{"formula": "reaction Ru(C6H6)(tmm)* → Ru(tmm)* + C6H6* on Ru(0001) precovered with 7.5 CO per nm²", "case": "1.59 nm² cell, tmm: trimethylenemethane", "xc": "harmonic transition-state theory on RPBE//rev-vdW-DF2", "remark": "any barrier to entering the layer is left out; DFT didn't follow the whole path; may be too fast, as any rise to the separated fragments isn't counted", "common logarithm of the reaction probability per surface collision from the gas phase at 300 °C, layer blocking not included": -24.5}
{"formula": "reaction Ni(dmap)2* → Ni(CH3N(CH3)CH2C(CH3)O)(dmap)* + H* on Al/Ni-terminated NiAl(110) precovered with 2.4 CH3 per nm²", "case": "1.64 nm² cell, dmap: 1-dimethylamino-2-propoxide", "xc": "harmonic transition-state theory on rev-vdW-DF2", "remark": "this method missed its lab check on clean surfaces' barriers; any barrier to entering the layer is left out; may be too fast, as any rise to the separated fragments isn't counted", "common logarithm of the reaction probability per surface collision from the gas phase at 300 °C, layer blocking not included": 0.0}
{"formula": "*CH3OH → *CH2OH + *H on Ir(211) predosed with fluorine to 12.8 atoms nm⁻²", "case": "1.09 nm² cell", "xc": "harmonic transition-state theory on RPBE//rev-vdW-DF2", "remark": "any barrier to entering the layer is left out", "common logarithm of the reaction probability per surface collision from the gas phase at 300 °C, layer blocking not included": -3.2}
{"formula": "MoO2Br2* → MoOBr2* + O* on Mo(321) already carrying 7.2 × 10¹⁴ CH3/cm²", "case": "1.11 nm² cell", "xc": "harmonic transition-state theory on optB88-vdW//rev-vdW-DF2", "remark": "the same calculation in rev-vdW-DF2 missed its lab check on clean surfaces' barriers; the barrier may be too high, as the path starts above the reactants' lowest state; the layer rearranges into a higher form than its reference, and a lower one may exist; the search may have missed a lower arrangement of the layer; may be too fast, as any rise to the separated fragments isn't counted", "common logarithm of the reaction probability per surface collision from the gas phase at 300 °C, layer blocking not included": 0.0}
{"formula": "reaction Rh(MeCp)(chd)* → Rh(cyclo[C(CH2)CHCHCHCH])(chd)* + H* on Rh(211) precovered with 1.7 (MeCp) per nm²", "case": "1.78 nm² cell, chd: 1,3-cyclohexadiene", "xc": "harmonic transition-state theory on optB88-vdW//rev-vdW-DF2", "remark": "the same calculation in rev-vdW-DF2 missed its lab check on clean surfaces' barriers; the layer has a lower arrangement that the search missed; may be too fast, as any rise to the separated fragments isn't counted", "common logarithm of the reaction probability per surface collision from the gas phase at 300 °C, layer blocking not included": 0.0}
{"formula": "decomposition of MoO2Br2* to MoOBr2* + O* over silicon-terminated Mo3Si(110) with preadsorbed chlorine (7.4 atoms/nm²)", "case": "1.35 nm² cell", "xc": "harmonic transition-state theory on RPBE//rev-vdW-DF2", "remark": "the saddle has no imaginary mode on a rigid slab; the layer rearranges into a higher form than its reference, and a lower one may exist; may be too fast, as any rise to the separated fragments isn't counted", "common logarithm of the reaction probability per surface collision from the gas phase at 300 °C, layer blocking not included": -25.1}
{"formula": "decomposition of Ta(CH3)3Cl2* to Ta(CH2)(CH3)2Cl2* + H* over silicon-terminated TaSi2(10-12) with preadsorbed chlorine (7.9 atoms/nm²)", "case": "1.53 nm² cell", "xc": "harmonic transition-state theory on r2SCAN+rVV10//rev-vdW-DF2", "remark": "the same calculation in rev-vdW-DF2 missed its lab check on clean surfaces' barriers; the surface itself rearranges; counts from the reactant's rearranged layer; the top may be too high, as its layer is in a higher form than the reactant's; may include a further rebuilding of the surface; may be too fast, as any rise to the separated fragments isn't counted", "common logarithm of the reaction probability per surface collision from the gas phase at 300 °C, layer blocking not included": -22.3}
{"formula": "dissociation of adsorbed SiH3N(CH3)2 into adsorbed N(CH3)2 and SiH3 on the Si-terminated (112) surface of tetragonal MoSi2 carrying 8.1 CO per nm²", "case": "1.24 nm² cell", "xc": "harmonic transition-state theory on RPBE//rev-vdW-DF2", "remark": "the layer has a lower arrangement that the search missed; the surface itself rearranges; counts from the reactant's rearranged layer; the top may be too high, as its layer is in a higher form than the reactant's; may include a further rebuilding of the surface; may be too fast, as any rise to the separated fragments isn't counted", "common logarithm of the reaction probability per surface collision from the gas phase at 300 °C, layer blocking not included": -40.4}